Computed values

When CdHgZn2S4 (P3m1) ((0001) in-plane biaxial strain of +1.2%) is calculated with PBEsol (remark: without LO-TO splitting), the top zone-centre optical mode is 328 cm-1. We ran PBE on PdCo2 (C2/m) and found that its average distance from the Pd site to its 12 nearest neighbors is 2.631 Å.